Computed values

HSE06 run on VTaO5 (Pmc21) finished: calculated lowest direct bandgap = 3.204 eV
PBEsol run on Pt4ErSr2Si3 (P-4m2), keeping the Sr2ErPt4Ga3 lattice finished: DOS near E_F (about ±0.2 eV) = 1.059 states/eV per atom, spin polarization ratio near the Fermi energy = -53.63 %, max. atomic spin moment m_s = 2.558 μ_B